First-principles data

At the DFT-r2SCAN level, an O atom (bonded to 1 In and 2 Ga; 3.90 Å from the defect) at interstitial H (charge +1; as a hydroxyl; nearest metals Ga at 2.4 Å, Zn at 2.5 Å, Zn at 2.7 Å, Zn at 2.8 Å and Ga at 3.0 Å) in a-InGaZnO₄ (remark: such values missed their lab check; a learned potential made the glass) shows a C_Q (e²qQ/h) of ¹⁷O of 5.63 MHz and a quadrupolar asymmetry parameter η_Q of 0.34.
According to DFT (LDA), Ga-doped wurtzite Al₀.₆₇Sc₀.₃₃N with Ga on 8.33% of cation sites ((0001) film, -1% biaxial strain, one Al₂₈Sc₁₆Ga₄N₄₈ SQS) (remark: the same calculation in r2SCAN+rVV10 missed its lab check) has an ion-clamped dielectric constant perpendicular to c of 5.44 and an out-of-plane optical dielectric constant (parallel to c) of 5.71.
According to ωB97X-D3(BJ), the gas-phase oxidative addition Rh(acac)(cod) + NH3 → RhH(acac)(NH2)(cod) (acac: acetylacetonate, cod: 1,5-cyclooctadiene) has a ΔS‡(298 K, 1 bar) relative to separated reactants on the singlet surface of -144.3 J/(mol K) and a ΔZPE‡ (singlet, relative to separated reactants) of -2.2 kJ/mol.
According to DFT-r2SCAN, Cl at the coincidence interface of Cu(111) with Ta-terminated trigonal Ta2N(0001) (substituting for Cu 1.0 Å from the interface plane, one solute atom per 0.72 nm², matched at 13:9 surface cells, rotated by 13.9°, Ta2N strained by -1.2% and -1.2%) (remark: not checked against measurements; an idealized interface, with no sites tried inside the Ta2N) has a segregation energy ΔE_seg from a bulk Cu substitutional site (negative if bound) of -0.10 eV.
According to r²SCAN+rVV10, the etch step (*O)TiF3 + HF(g) + H2O(g) → *OH + H2O(g) + TiF4(g) (HF breaking the last Ti-O back bond, with H2O as the proton's relay; once the site has reacted with 2 HF; Ti in place of the reacting Si atom; the site also has a dative bond to *OH) on (101) surface of α-cristobalite SiO₂ with a single-silanol density of 4.9 nm⁻² (supercell cross-section 1.63 nm²) (remark: this method missed its lab check on barriers; a higher saddle may lie on the way; the saddle covers only a later part of the step; the saddle covers only part of the step) has a transition-state energy relative to the adsorbed products of 0.65 eV.
According to r²SCAN+rVV10, a Si dangling bond (backed by two Si and one Ge, a model of the Pb1 centre) near the interface of SiO₂/Si₀.₇₅Ge₀.₂₅(001) interface with the Si₀.₇₅Ge₀.₂₅ strained to Si (1.0 Å into the Si0.75Ge0.25 from interface 1, total charge 0, reaction: Si-H + HF → Si-F + H2) (remark: one path at one site in one model; the products have a lower arrangement; not checked against measurements) has an activation energy of the reverse reaction of 1.49 eV.
At the DFT-r2SCAN level, an O atom (neighbours Zn at 1.96 Å (which has 3 O), Zn at 2.02 Å (4 O), In at 2.19 Å (6 O), Ga at 2.23 Å (6 O), In at 2.37 Å (4 O); 3.15 Å from the defect) at an O vacancy holding one H (charge 0; as H on metal; the missing O was bonded to 2 Ga and 1 Zn; nearest metals In at 1.9 Å, Zn at 2.2 Å, Ga at 2.7 Å, In at 3.0 Å and Ga at 3.1 Å) in amorphous In-Ga-Zn oxide (In:Ga:Zn = 1:1:2) (remark: not checked against measurements; a learned potential made the glass; it may ionize in a larger cell; this form is never the stable one in HSE06) shows a ¹⁷O isotropic hyperfine coupling constant of -98.0 MHz, an oxygen-17 principal hyperfine parameter A of smallest magnitude of -81.0 MHz, an intermediate-magnitude principal component of the oxygen-17 hyperfine interaction of -82.0 MHz and a largest-magnitude ¹⁷O A-tensor principal component of -132 MHz.
At the scalar-relativistic ωB97M-V level, an isolated pair of neutral Ta and Bi atoms (lowest electronic state found, classical scattering by the repulsive part of the potential, by centre-of-mass energy) (remark: not checked against measurements) shows a momentum-transfer cross section at 100 eV of 6.09 Å², a momentum-transfer cross section at 300 eV of 3.96 Å², a momentum-transfer cross section at 1000 eV of 2.31 Å² and a momentum-transfer cross section at 3000 eV of 1.34 Å².
At the PBE0-D3(BJ)//ωB97X-D3(BJ) level, the gas-phase ion-pair formation e⁻ + InMe2(OAc) → InMe(OAc)⁺ + CH3⁻ + e⁻ (remark: not checked against measurements) shows a 0 K thermochemical limit for the reaction of 9.23 eV.
According to ωB97M-V/SMD//B3LYP-D4, Si-H bond cleavage in SiH(SiH₃)₂-H (Si cluster model) by aqueous F⁻ (2 extra explicit H2O, [etchant] = 1 M, associative pathway) (remark: this method missed its lab check) has a gas-phase electronic energy component of the Gibbs free energy of activation at 25 °C of 9.2 kJ/mol, a ΔΔG‡_solv (continuum model, 25 °C) of 51.6 kJ/mol, a ΔZPE‡ at 25 °C of 1.2 kJ/mol, a thermal enthalpy correction to ΔG‡ (excluding ZPE) at 25 °C of 0.2 kJ/mol and an entropy term (-TΔS) of the free energy barrier at 25 °C of 47.5 kJ/mol.
At the ωB97M-V//ωB97X-D3(BJ) level, the fragmentation of gaseous TeOCl⁺ to TeCl⁺ and a neutral O atom (remark: not checked against measurements) shows an E_diss at 0 K of 3.14 eV.
According to PBEsol on HSE06 geometries, interstitial N in α-Al2O3 in R-3c (charge +1, spin 1, about C1 symmetry, nucleus: Al with 6 O at 1.79 to 1.99 Å, 2.4 Å from the atom with the most spin) (remark: a lower, rearranged state exists; the ground state is unsure) has a quadrupole coupling constant C_Q(²⁷Al) of 5.34 MHz and a N↑ − N↓ in the atom's Voronoi cell of 0.010 electrons.